Crystal  Space group  Case  Method  Remark  Result
ordered Al0.5In0.5GaNAs  Pc  (2+2) SL  MACE-MPA-0 (machine-learned potential)  -  formation energy from the elements -0.3 eV atom⁻¹
TaWMo4  Cmme  2 + 2 superlattice  PBE  doubtful: it includes the strain energy of another functional's geometry  formation energy from the elements 0.0 eV atom⁻¹
SnSSe  -  two-dimensional (2D) nanosheet, bilayer, parallel stacking, S over S  optB86b-vdW  doubtful  electron affinity (EA) 5.3 eV
AlLuYLaO6  R3  (1+1) SL  SevenNet-0 (machine-learned potential)  -  cell volume per atom 14 Å3/atom